Calculated properties

Formula; Case; Theory; Remark; Surface-normal component of the infrared intensity per cell [km/mol]
SiO₂(101) (α-cristobalite, 4.9 single silanols/nm²); band of the Mo-C stretch of CH2 bonded to C and Mo (one mode per cell) at the reacting site after the step O-MoCl4* + BEt3 → O-MoEtCl3* + BEt2Cl (earlier: MoCl5 binds at O-H and loses Cl as HCl), A_cell = 1.6 nm²; r²SCAN+rVV10; "not checked against measurements; the product may have lower forms"; 5.4
Si(100)-(2×1):H with one H bonded to each Si of every dimer; "band of the skeletal bend at C bonded to three C and Ru (the higher in wavenumber of 2 such; 2 modes per cell) at the reacting site after the step Si-H* + Ru(EtCp)(dmpd) → Si-Ru(EtCp)* + Hdmpd (dmpd = 2,4-dimethylpentadienyl), A_cell = 1.2 nm²"; r²SCAN+rVV10; "not checked against measurements; the product may have lower forms"; 1.0